r²SCAN predicts that an O atom (bonded to 1 In and 3 Zn; 3.35 Å from the defect) at interstitial H (charge +1; as a hydroxyl; nearest metals Zn at 2.3 Å, Zn at 2.3 Å, Zn at 2.7 Å, Zn at 2.7 Å and Ga at 2.8 Å) in amorphous InGaZnO_x (In/Ga/Zn molar ratio 2/1/3) (remark: not checked against measurements; a learned potential made the glass; without the cell's charged background, about 0.2 eV higher per unit of positive charge; with the core hole its sign may differ) has an initial-state O 1s binding-energy shift (relative to its element's mean in the defect-free film) of 0.15 eV and an initial-state O 1s binding-energy shift (relative to the same atom without the defect) of 0.42 eV. optB88-vdW//ωB97M-V gives the gas-phase reaction cyclo[CH(CH2CH3)CH2CH2CH2CH2CH2] → cyclo[C(CH2CH3)CH2CH2CH2CH2CH] + H2 (remark: the same calculation in ωB97M-V missed its lab check on main-group barriers) an activation enthalpy at 298 K (one step) of 405.0 kJ/mol. rev-vdW-DF2 gives CH* on Mo(111) (1.2 nm² surface supercell) (remark: the surface itself rearranges; at best metastable in rev-vdW-DF2) a mean formation energy per adsorbate (10.0 per nm², against CH4(g) and H2(g)) of 0.80 eV, a mean formation energy per adsorbate (10.8 per nm², against CH4(g) and H2(g)) of 0.91 eV and a mean formation energy per adsorbate (11.6 per nm², against CH4(g) and H2(g)) of 0.99 eV. B2GP-PLYP-D3(BJ)//ωB97X-D3(BJ) predicts that gaseous GeH2(NCMe) (name: (acetonitrile)dihydridogermanium) (remark: not checked against measurements) has a vertical ionization energy of 7.67 eV, an adiabatic ionization energy of 7.03 eV, an adiabatic electron affinity (the anion is in loosely held pieces) of 0.80 eV and an anion vertical detachment energy (the anion is in loosely held pieces) of 1.49 eV.